compound & system & theory & remark & result \\
\hline
OH-terminated amorphous SiO$_{2}$ (4.1 OH nm⁻²) & reaction O-[C3H9Si]* + AlMe2(OiPr) → O-AlMe(OiPr)* + [C3H9Si]Me (AlMe2(OiPr) = isopropoxodimethylaluminium) at a full inhibitor layer of (dimethylamino)trimethylsilane (bound by SiMe3(NMe2) + H* → SiC3H9* + C2H7N; 2.8 per nm²), less one molecule per cell,, in-plane cell area 1.45 nm², pressure of the gas 10 Pa & transition-state theory on HSE06-D3(BJ)//r2SCAN+rVV10 & not checked against measurements; one patch of a glass that a learned potential made; the slab has a lower form; with estimated vibrations & log10 of the net rate per site in s⁻¹, ignoring competing reactions (150 °C) -11.5; log10 of the net rate per site in s⁻¹, ignoring competing reactions (250 °C) -9.9; log10 of the net rate per site in s⁻¹, ignoring competing reactions (350 °C) -8.7 \\
reaction Co(iPr-amd)2* + H* → Co(iPr-amd)* + HiPr-amd* on Co/Si-terminated CoSi(100) & HiPr-amd: N,N'-diisopropylacetamidine, iPr-amd: N,N'-diisopropylacetamidinate & harmonic transition-state theory on RPBE//rev-vdW-DF2 & close to its periodic image, so may depend on the cell's size; the barrier may be far too high, as the path may not begin at the reactant's lowest pose & log10 of the forward rate constant in s⁻¹ (200 °C, per site at unit coverages) 2.0; log10 of the forward rate constant in s⁻¹ (300 °C, per site at unit coverages) 4.0; log10 of the forward rate constant in s⁻¹ (400 °C, per site at unit coverages) 5.3; log10 of the backward rate constant in s⁻¹ (300 °C, per site at unit coverages) -3.4 \\
rutile TiO2 with 1 Be for Ti and 1 O vacancy in 12 formula units & lowest arrangement found, stress-free, space group P1, the ideal rutile cell's axes a ≤ b & DFT-PBEsol & the same calculation in PBEsol on the r2SCAN+rVV10 structure missed its lab check & optical permittivity along a 6.33; optical permittivity along b 6.29; optical permittivity along c 7.47 \\
amorphous SiO2 with one OH group to six Si (modelled as Si36O75H6) & reaction Si-O + HCl → Si-Cl + H-O of one molecule with one Si-O bond, mean over 3 typical bonds & PBE0-D3(BJ) on r2SCAN+rVV10 geometries & the same calculation in r2SCAN+rVV10 missed its lab check on reaction energies; the glass is a bond-switching model; at some sites the attacked bond doesn't fully break; at some sites it includes a lasting rearrangement of the glass & reaction energy (from the free gas and the empty glass, negative if favourable) 0.75 eV \\